Simulation summary

Formula  System  Method  Remark  Result
near-interface V_P at the Al2O3/InP(001) interface, In-terminated  1.9 Å into the InP from interface 2, the lower cation-terminated (001) face of InP against Al2O3, at a site bonded to 4 In  DFT-HSE06  one site in one model; one charge is only metastable; this method missed its lab check  transition level above valence band of InP (-1/-2) 1.79 eV; transition level below conduction band of InP (-1/-2) -0.47 eV; transition level above valence band of amorphous Al2O3 (-1/-2) 3.09 eV; transition level below conduction band of amorphous Al2O3 (-1/-2) 2.35 eV; transition level above valence band of InP (-2/-3) 1.76 eV; transition level below conduction band of InP (-2/-3) -0.44 eV
O monovacancy near the interface of HfO2-capped, In-terminated InP(001)  2.1 Å into the amorphous HfO2 from interface 1, the upper cation-terminated (001) face of InP against HfO2, at a site bonded to 3 Hf  DFT-r2SCAN  one site in one model; a metastable level in HSE06; includes a wider rearrangement of the stack; the carrier is trapped on other atoms nearby; not converged with the cell's size; the same calculation in HSE06 missed its lab check  transition level above valence band of InP (+1/0) 0.67 eV